We ran r2SCAN+rVV10 on a surface Ti atom (bonded to 5 N, and to C of the adsorbate; 0.1 Å above the adsorbate-free surface's top heavy atom; one of 2 alike) beside the adsorbed product of the step InMe2* → InMe* + Me* (earlier: InMe3 dissociates at its bond to Me) on pristine TiN (100) facet (coverage = 0.86/nm2) (remark: the program warned about the relaxation's electronic state; the product may have lower forms) and found that its shortest bond length Ti-N is 2.11 Å, its longest bond length Ti-N is 2.28 Å and its bond length Ti-C (to the adsorbate) is 2.16 Å.